Compound, Space group, Case, Method, Calculated minimum vertical band gap [eV]
PtN2O2, R-3m, uniaxial strain ∥ [1-100]: +2.4%, TASK, 2.494
Y2CuAgO4, P-6m2, -, GW (G₀W₀@PBE), 3.586
BaNiF6, R-3m, +4.5% biaxial strain in the (0001) plane, DD-r²SCANH, 6.234
Ga2Sc3N5, C2/m, biaxially strained by +3% in the (010) plane, r²SCAN0, 3.947